* amorphous SiO$_2$ surface with an OH density of 4.1 nm⁻², reaction O-H* + (O)2MoCl3* → (O)3MoCl2* + HCl (later ligand exchange; following O-H* + MoCl5 → O-MoCl4* + HCl and then O-H* + O-MoCl4* → (O)2MoCl3* + HCl; the grafted Mo is bonded to two O of the surface), 1.45 nm² supercell: RPBE//r2SCAN+rVV10 (remark: r2SCAN+rVV10 missed its lab check on barriers; one patch of a glass that a learned potential made) E$_a$ 0.94 eV, reverse barrier from the adsorbed products 0.08 eV, overall energy barrier including desorption (largest rise from any state to a later one) 0.94 eV
* bare Ru(0001), reaction MoCl4* → MoCl3* + Cl* (further dissociation; following MoCl5 → MoCl4* + Cl*; the grafted Mo is bonded to one Ru of the surface), 1.01 nm² cell: rev-vdW-DF2//r2SCAN+rVV10 (remark: not checked against measurements) E$_a$ 0.07 eV
* bare W(110), reaction SiH3(NSi2H6) → SiH3* + NSi2H6*, 1.13 nm² cell: optB88-vdW//r2SCAN+rVV10 (remark: r2SCAN+rVV10 missed its lab check on barriers) activation barrier relative to the adsorbed state 0.52 eV, ΔE$_{TS}$ (vs. separated reactants) -4.84 eV
* amorphous Si3N4 with 4.3 F and 4.3 NH per nm², etch step (*N)3SiF + HCl(g) → (*N)2SiClF + *NH (HCl breaking the Si-N back bond), at the Si that starts bonded to F at 1.58, N at 1.73, N at 1.77 and N at 1.80 Å, whose 1.77 Å bond breaks, 1.16 nm² cell: HSE06-D3(BJ)//r2SCAN+rVV10 (remark: r2SCAN+rVV10 missed its lab check on barriers; a higher saddle may lie on the way; its edge-sharing tetrahedra may be unusually reactive; one patch of a glass that a learned potential made; one site of one small amorphous model; the saddle covers only a later part of the step; the surface is metastable, as it has a lower form) E$_a$ (from the adsorbed state) 0.99 eV, transition state energy E$_{TS}$ referenced to the free reactants 0.57 eV
* clean (100)-oriented TiN surface, reaction SiMe2(tBu)(NMe2) → SiMe2(tBu)* + NMe2* (SiMe2(tBu)(NMe2) = (tert-butyl)(dimethylamino)dimethylsilane), surface cell area 1.16 nm²: r2SCAN+rVV10 (remark: this method missed its lab check on barriers) activation barrier relative to the adsorbed state 1.64 eV, ΔE$_{TS}$ (vs. separated reactants) 0.55 eV
* H/Si(110) surface, H-covered everywhere but the reaction site, reaction GeCl4(g) → GeCl3* + Cl* (dissociative adsorption) at two bonded surface atoms (bare Si and bare Si), 1.25 nm² supercell: HSE06-D3(BJ)//r2SCAN+rVV10 with a ωB97M-V cluster correction (remark: r2SCAN+rVV10 missed its lab check on barriers) E$_a$ from the adsorbed state 0.18 eV, relative energy of the transition state (zero = separated reactants) -0.33 eV, E$_a$,rev 2.78 eV, overall activation energy, largest rise from any state to a later one 0.18 eV
* Si$_{0.5}$Ge$_{0.5}$(100)-(2×1) with one H per dimer atom, etch step (*Ge)(*GeH)(*Si)SiH + HF(g) + HF(g) → (*Ge)(*GeH)(*Si)SiF + HF(g) + H2(g) (HF replacing H, with a second HF as the proton's relay), initial first coordination shell of one Si: H, Si, Ge and Ge at 1.49, 2.36, 2.40 and 2.45 Å respectively, in-plane cell area 1.22 nm²: r2SCAN+rVV10 (remark: this method missed its lab check on barriers; one random arrangement of the alloy) E$_a$ from the adsorbed state 1.14 eV, apparent activation barrier relative to the separated reactants 0.55 eV, reverse barrier from the adsorbed products 2.01 eV
* clean (111) facet of Cu, reaction triazole → C2H3N3* (with its ring open; triazole = 1,2,4-triazole), surface cell area 0.88 nm²: RPBE//r2SCAN+rVV10 (remark: r2SCAN+rVV10 missed its lab check on barriers) activation barrier relative to the adsorbed state 2.15 eV, ΔE$_{TS}$ (vs. separated reactants) 2.10 eV
* otherwise clean Si$_{0.75}$Ge$_{0.25}$(001)-(2×1), reaction H* + H* → H2(g) (recombinative desorption) at the two atoms of one dimer (Si-H and Si-H), 2.41 nm² supercell: RPBE//r2SCAN+rVV10 (remark: r2SCAN+rVV10 missed its lab check on barriers; one random arrangement of the alloy) E$_a$ 2.30 eV, reverse barrier from the adsorbed products 0.67 eV
* Ge(100) (2×1) reconstructed surface with every dimer atom capped by one H, reaction Ge-H* + SnCl4 → Ge-Cl* + SnHCl3, surface cell area 1.28 nm²: optB88-vdW//r2SCAN+rVV10 (remark: r2SCAN+rVV10 missed its lab check on barriers) activation barrier relative to the adsorbed state 0.71 eV, ΔE$_{TS}$ (vs. separated reactants) 0.17 eV
* Mo(110) with a (2×1) overlayer of 0.5 ML O in threefold hollow sites, reaction Hf(NMe2)4 → C8H23HfN4* + H* (by C-H scission, on the surface's metal atoms; Hf(NMe2)4 = tetrakis(dimethylamido)hafnium), surface cell area 1.12 nm²: RPBE//r2SCAN+rVV10 (remark: r2SCAN+rVV10 missed its lab check on barriers; a lower path may exist; crowded by its periodic images; other bonds change too; the adsorbed molecule has a nearly broken bond) activation barrier relative to the adsorbed state 0.77 eV
* hydroxylated monoclinic ZrO$_2$($\bar{1}$11) with 4.5 bridging OH/nm², reaction O-H* + Zr(NMe2)4 → O-Zr(NMe2)3* + HNMe2 (first ligand exchange), 1.33 nm² supercell: r2SCAN+rVV10 (remark: this method missed its lab check on barriers; a higher saddle may lie on the way; a lower path may exist) E$_a$ from the adsorbed state 0.47 eV, relative energy of the transition state (zero = separated reactants) -2.60 eV, reverse barrier from the adsorbed products 0.75 eV, overall energy barrier including desorption (largest rise from any state to a later one) 0.73 eV
* Rh(111) with 1.0 O per nm² on its terrace, etch step *Rh + *O → RhO(g) (the Rh is an adatom, and takes O from the terrace), 0.99 nm² cell: RPBE//r2SCAN+rVV10 (remark: not checked against measurements; its electronic state is in doubt; r2SCAN+rVV10's magnetism here may be an artefact) E$_a$ 0.35 eV, reverse barrier from the adsorbed products 0.14 eV
* borophosphosilicate glass with three B and two P to 14 Si (modelled as Si28B6P4O75), reaction P-O + H2O → P-OH + H-O of one molecule with one P-O bond, at one 1.58 Å bond picked for a low transition state, with the attacked P bonded to 4 O, and the leaving O to 1 P and 1 Si at an angle of 131° to the bond: PBE0-D3(BJ) on r2SCAN+rVV10 geometries (remark: barely checked against measurements; the glass is a bond-switching model; other bonds change too; probably about 0.2 eV too low, to judge by coupled cluster on molecules; the highest of 3 saddles; the H passes by way of another atom; includes the molecule's move from another atom, where it may react more easily; a higher saddle may lie on the way) activation energy relative to the molecule's lowest-energy state next to the bond 1.34 eV
* amorphous HfO2 with 6.7 OH per nm², reaction C2H2N3* + H* → triazole at a full inhibitor layer of 1,2,4-triazole (bound by triazole + OH* → C2H2N3* + H2O; 4.2 per nm²), 1.19 nm² cell: ωB97M-V//r2SCAN+rVV10 (remark: r2SCAN+rVV10 missed its lab check on layers' densities and losses; one patch of a glass that a learned potential made; other bonds change too) E$_a$ 1.42 eV, ΔE$_r$ (products adsorbed on the surface) 0.40 eV, overall reaction energy to the desorbed, non-interacting products 2.17 eV, energy of desorption of the volatile product 1.77 eV
* glassy CaMgSi$_2$O$_6$, reaction Si-O + H2O → Si-OH + H-O of one molecule with one Si-O bond, reaction at Si in 4-fold O coordination, cleaving a representative 1.59 Å bond to O that is linked to 1 Si and 2 Ca at 129° and 130° to the cleaved bond: r2SCAN on r2SCAN+rVV10 geometries (remark: barely checked against measurements; a learned potential made the glass; other bonds change too; probably about 0.2 eV too low, to judge by coupled cluster on molecules; the search is unsure in glasses with a metal; the highest of 2 saddles; includes the molecule's move from another atom, where it may react more easily; the attacked bond doesn't fully break; a higher saddle may lie on the way) activation energy relative to the molecule's lowest-energy state next to the bond 1.83 eV